{"compound": "Co1 K1 O8 Se2", "space_group": "P-3", "method": "r2SCAN+U", "gap slope with pressure [meV/GPa]": 30.7, "calculated gap slope with log volume [eV]": -0.76, "calculated least direct gap slope with log volume [eV]": -0.87, "hydrostatic bulk modulus [GPa]": 24.7}
{"compound": "DyVO3", "space_group": "P21/c", "method": "r2SCAN+U", "remark": "4f levels left out; 4f moments left out", "gap slope with pressure [meV/GPa]": -4.8, "calculated gap slope with log volume [eV]": 0.98, "calculated least direct gap slope with log volume [eV]": 0.76, "log moment slope with log volume": 0.27, "hydrostatic bulk modulus [GPa]": 202}
{"compound": "Ca2 Nb1 O4", "space_group": "Pbam", "method": "r2SCAN", "gap slope with pressure [meV/GPa]": 2.4, "calculated gap slope with log volume [eV]": -0.35, "calculated least direct gap slope with log volume [eV]": -0.01, "hydrostatic bulk modulus [GPa]": 142}
{"compound": "Fe1 O6 V2", "space_group": "C2/m", "method": "r2SCAN+U", "gap slope with pressure [meV/GPa]": -39.5, "calculated least direct gap slope with log volume [eV]": 0.65}